ScGaAlN3 (I4mm) by DFT (PBEsol) (remark: doubtful) => static dielectric constant 63.6
MgSiO₃ (R-3c, No. 167) by DFT (PBEsol) => static dielectric constant 20.2 [experiment: MgSiO3 (phase not stated): static permittivity = 6 (ceramic, at 1 MHz)]
Cu₂O (Pn-3m, No. 224), under an applied pressure of 5 GPa by DFT (PBEsol) (remark: doubtful) => static dielectric constant 11.5 [experiment: Cu2O (cuprite, Pn-3m) at ambient pressure: static permittivity = 7.6 (at 1 MHz)]
ordered Sc₀.₅In₀.₅N (R-3m, No. 166) by DFT (PBEsol) => static dielectric constant 42.6
PbSr₃F₈ (Pm-3m, No. 221) by DFT (PBEsol) => static dielectric constant 10.3
LiBSnO₄ (I-4, No. 82) by DFT (PBEsol) => static dielectric constant 7.6
ordered Hg₀.₅Mg₀.₅S (P3m1, No. 156) by DFT (PBEsol) (remark: doubtful) => static dielectric constant 12.3
2H-SiC (P6₃mc, No. 186) by DFT (PBE) => static dielectric constant 10.6 [experiment: SiC (phase not stated): static permittivity = 9.72 (300 K)]
GaB₂N₂P (I-4m2, No. 119) by DFT-LDA (remark: doubtful) => static dielectric constant 11.1
NaLi2Y3S6 (C2/m) by DFT (PBEsol) => static dielectric constant 17.7
CuKTe (P4/nmm, No. 129) by DFT (PBEsol) (remark: doubtful) => static dielectric constant 12.7
Si₂P₂O (Cmc2₁, No. 36) by DFT (PBEsol) => static dielectric constant 10.5